{"formula": "Hf(NEtMe)4 adsorbed on amorphous SiO2 with 4.1 F per nm²", "case": "adsorbed as the whole molecule, 0.69 per square nanometre", "xc": "r2SCAN+rVV10", "remark": "one small patch, and a learned potential made the glass; the surface is metastable, as it has a lower form", "shortest bond from adsorbate Hf to surface O [Å]": 2.26, "shortest bond from adsorbate N to surface Si [Å]": 1.88, "largest change in Hf-N bond length on adsorption [Å]": 0.279, "largest change in C-N bond length on adsorption [Å]": 0.040, "largest change in C-H bond length on adsorption [Å]": -0.012}
{"formula": "InGaZnO4 (amorphous, low density, 4.75 g/cm³)", "case": "O atom (bonded to 2 Ga; to 2 Ga and 1 Zn without the defect; 1.91 Å from the defect) at interstitial H (charge +1; as a hydroxyl; nearest metals Ga at 2.5 Å, Ga at 2.7 Å, In at 2.8 Å, Ga at 3.3 Å and Ga at 3.9 Å)", "xc": "r2SCAN", "remark": "such values missed their lab check; a learned potential made the glass; includes a lasting rearrangement of the glass", "quadrupole coupling C_Q of ¹⁷O [MHz]": -6.40, "field-gradient asymmetry η": 0.27}